First-principles data

| Compound | Space group | Functional | Shear modulus [GPa] | Young's modulus [GPa] |
|---|---|---|---|---|
| cubic manganese gallium nitride | No. 221 | DFT-r2SCAN | 68 | 168 |
| rhombohedral PbSnSe2 | No. 166 | r²SCAN+rVV10 | 32 | 80 |